First-principles data

compound  system  method  remark  result
SiMe2Cl2 adsorbed on amorphous SiO2 with 4.1 OH per nm²  coverage 0.69 per nm², intact  r2SCAN+rVV10  one small patch, and a learned potential made the glass; the surface is metastable, as it has a lower form  deformation energy of the surface 0.09 eV; adsorbate strain energy (distortion/interaction analysis) 0.02 eV; adsorbate-surface interaction energy E_int at the adsorbed geometry -0.89 eV; nonlocal dispersion component of E_ads -0.38 eV
bare m-ZrO2(-111) with adsorbed WCl5  coverage 0.75 per nm², intact  r2SCAN+rVV10  at best metastable, as a reacted form is lower in r2SCAN+rVV10  deformation energy of the surface 1.96 eV; adsorbate strain energy (distortion/interaction analysis) 1.62 eV; adsorbate-surface interaction energy E_int at the adsorbed geometry -7.26 eV; nonlocal dispersion component of E_ads -0.66 eV; ΔE_ZPE on adsorption 0.03 eV; maximum harmonic frequency of the adsorbate 387 1/cm
SiMe3Cl adsorbed on hydroxylated β-Ga2O3(010), with 5.8 terminal OH and 5.8 bridging OH per nm²  coverage 0.73 per nm², intact  r2SCAN+rVV10  at best metastable, as a reacted form is lower in r2SCAN+rVV10  deformation energy of the surface 0.06 eV; adsorbate strain energy (distortion/interaction analysis) 0.03 eV; adsorbate-surface interaction energy E_int at the adsorbed geometry -0.78 eV; nonlocal dispersion component of E_ads -0.39 eV
benzotriazole adsorbed on bare Mo(110)  coverage 0.89 per nm², intact  r2SCAN+rVV10  -  deformation energy of the surface 0.48 eV; adsorbate strain energy (distortion/interaction analysis) 2.44 eV; adsorbate-surface interaction energy E_int at the adsorbed geometry -7.01 eV; nonlocal dispersion component of E_ads -0.90 eV